Simulation summary

We ran DFT-r2SCAN on carbon dioxide (space group C2, monoclinic) (under biaxial strain of -1% in the (001) plane) and found that its maximum distance from O to its first-shell neighbors is 1.408 Å and its strain along the (001) plane normal is 0.659 %. We ran DFT-PBEsol on Cu6SeS3 (space group R3) and found that its average volume per atom is 14.9 Å³ per atom. When TiZn2Si (space group P4/mmm) (-1% biaxial strain in the (001) plane) is calculated with rSCAN, the average volume per atom is 13.8 Å³ per atom. We ran DFT-r2SCAN on MgCdZnSe3 (space group P3m1, trigonal) (remark: without LO-TO splitting) and found that its highest Γ-point phonon frequency is 303 cm⁻¹.